DFT results

Within r2SCAN, V2RuSi2 (P4/mbm) is found to have a formation energy of -0.48 eV per atom.
Within r2SCAN+SOC, the NaZr2AsTe2(11-20) surface (R-3m) (4.0 Å film) is found to have an electron affinity of 4.10 eV.
Within SCAN+rVV10, BaAg3Sb2 (C2/m) is found to have a calculated band gap of 0.00 eV.
Zn substituting for Al (next to 6 Al, 3 Hf and 3 Nb) in Hf3NbAl2C2 (P3m1) (1 in 8) was studied in MS-B86bl, where its density of states within about 0.4 eV of the Fermi level equals 0.366 states/eV per atom.
the CaScHf2N4(110) surface (Imma) (4.6 Å film) was studied in r2SCAN, where its density of states within about 0.2 eV of the Fermi level equals 0.366 states/eV per atom.
The (110) surface of wolframite-type ScNbO4 (P2/c) (11.0 Å film) was studied in r2SCAN, where its ionization potential equals 6.74 eV.
A neutral interstitial B atom (B_i) in Zr5Rh2Pt (Fmmm) (32-atom cell, from the pure elements) was studied in r2SCAN, where its formation energy equals -0.21 eV.
Pb substituting for Al in Al2B5N7 (C2) (1 in 6) was studied in TM (remark: doubtful: it includes the strain energy of another functional's geometry), where its substitution energy equals 9.73 eV.
Within r2SCAN, the Sc3SeS2(001) surface (Immm) (5.6 Å film) is found to have a work function of 2.73 eV.
Within LDA, a slab cut parallel to the (001) plane of ScHfAg (about 12 Å thick ({001} on the underlying tetragonal axes), with Li for the outermost Sc) is found to have a work function of 3.19 eV.
Fe2Ni7 (P-31m) was studied in PBEsol, where its net magnetic moment equals 1.07 μB per atom.
Within LDA, Fe replacing Ir (Fe_Ir) (5-fold site) in Ir5Ge7 (I4mm) (1 in 15) (remark: doubtful: it includes the strain energy of another functional's geometry) is found to have a substitution energy of 0.36 eV.